Calculated properties

compound	symmetry	case	method	result	experiment
Cs7O2I3	Cmmm	-	DFT-HSE06	calculated band-gap energy 1.98 eV	-
ζ-Fe2N-type CW2	-	-	DFT-r2SCAN	crystallographic density Dx 16.89 g/cm³; energy relative to competing phases 110 meV/atom; energy of cohesion 7.86 eV/atom; N(EF) 0.45 per eV per atom	CW2 (hexagonal): cohesive energy 8.44 eV per atom (atomization energy from thermochemical data at 298 K); CW2 (β): density 17.2 g/cm³
CdCu2GeS2Te2	#5	-	DFT-r2SCAN	total magnetic moment per atom 0.00 μ_B/atom	-
HInO2	#31	-	Boltzmann equation in r²SCAN	r2SCAN BTE coherent share of κ_lat at room temperature 0.79 %; ratio of maximum to minimum directional lattice thermal conductivity at room temperature from the Boltzmann transport equation with the r2SCAN functional 1.72; minimum principal component of κph(300 K) from the BTE at the r²SCAN level 13.10 W/m-K; mean relative phonon linewidth at room temperature (BTE, r2SCAN) 1.35 %; direction-averaged lattice contribution to the thermal conductivity at room temperature from Boltzmann transport theory at the r2SCAN level 17.25 W/m-K	-
Ge2O7Y2	#14	-	DFT-r2SCAN	crystallographic density Dx 4.69 g/cm³; energy relative to competing phases 61 meV/atom; energy of cohesion 6.05 eV/atom	-
B4Fe3LaO12	#155	-	r²SCAN+U	thermal-conductivity-weighted median phonon mean free path Λ50 at room temperature (Boltzmann transport, r2SCAN with Hubbard U) 10.9 nm; 4-phonon to total scattering rate ratio τ_4ph⁻¹/τ_tot⁻¹ for heat-carrying modes (phonon BTE, r2SCAN+U, 300 K) 17.6 %	-
Ca2BiMnO6	P21/c	-	DFT-r2SCAN	crystallographic density Dx 5.94 g/cm³; energy relative to competing phases 60 meV/atom; energy of cohesion 4.94 eV/atom	-
Ca4In2N	#141	-	DFT-r2SCAN	crystallographic density Dx 3.86 g/cm³; energy relative to competing phases -36 meV/atom; energy of cohesion 3.36 eV/atom; N(EF) 0.27 per eV per atom	Ca4In2N (tetragonal): density 3.82 g/cm³ (X-ray density from lattice parameters)
chalcopyrite GeSb2Zn	-	-	r²SCAN+rVV10	r2SCAN-BTE phonon thermal conductivity at room temperature, maximised over all directions 16.96 W/m-K; increase in lattice thermal conductivity on isotopic purification at room temperature (dispersion-corrected r2SCAN) 2.51 %	-
CaMg4Sn2	P42/mnm	(301) surface	DFT-r2SCAN	specific surface energy 0.68 J m⁻²	-
InLa2Ni2	#127	-	DFT-r2SCAN	crystallographic density Dx 7.51 g/cm³; energy relative to competing phases 16 meV/atom; energy of cohesion 4.35 eV/atom; N(EF) 0.68 per eV per atom	-
Dy2Mo3O12	#113	-	r²SCANh	ε(0) 7.9	-